Calculated properties

DD-PBE0 on HSE06 geometries gives O-site C adjacent to Hf-site W in monoclinic HfO₂ (No. 14) (charge +1, spin 1/2, on the O site with 4 Hf at a mean 2.20 Å, about C1 symmetry, nucleus: W with 6 O at 1.89 to 2.25 Å and 1 C at 1.91 Å, part of the defect, 1.91 Å from the atom with the most spin) (remark: transition-metal guests' couplings missed their lab check; this charge is never the stable one; the PAW potential made test molecules' isotropic parts too large; the isotropic part lacks core polarization) an A_iso(¹⁸³W) of -20.7 MHz. HSE predicts that Ti-site W in tetragonal SrTiO₃ (No. 140) (charge +1, spin 1/2, about C1 symmetry, nucleus: W with 6 O at 1.88 to 1.97 Å, part of the defect and with the most spin) (remark: transition-metal guests' couplings missed their lab check; much of the isotropic part may be the PAW potential's error; the PAW potential made test molecules' isotropic parts too large; some of the distortion may be the host's own; the orbital term is left out, and may be large; the isotropic part lacks core polarization; in a test radical the isotropic part was over 25% off the all-electron value) has an A_iso(¹⁸³W) of -109 MHz.